When [Zn(C₂H₂N₃)(H₂O)₅]+ in water (octahedral, singlet, ligand bound by 1 ring N; ligand, in any protonation state: 1,2,4-triazole) is calculated with B3LYP-D4/C-PCM with no outer waters, the bond length from Zn to the ligand's ring N is 2.038 Å, the shortest bond length from Zn to water is 2.144 Å and the longest bond length from Zn to water is 2.195 Å.